Compound	Space group	Case	Method	Remark	Result
α-Al2O3	R-3c	interstitial C, charge 0, atom: Al with 5 O at 1.84 to 2.08 Å and 1 C at 1.91 Å, 1.9 Å from the defect	r2SCAN ΔSCF	such values missed their lab check, which had only other elements	binding-energy shift of the Al 2p photoemission peak from its position in the defect-free material -0.98 eV; initial-state Al 2p binding-energy shift with respect to the pristine crystal -0.77 eV; final-state contribution to the Al 2p core-level shift relative to the perfect crystal -0.21 eV
AlN (aluminium nitride)	-	V_N–C_N pair, charge 0, atom: Al with 1 C at 1.86 Å and 2 N at 1.87 Å, 1.9 Å from the defect	PBEsol ΔSCF on r2SCAN geometries	such values missed their lab check, which had only other elements	binding-energy shift of the Al 2p photoemission peak from its position in the defect-free material -0.41 eV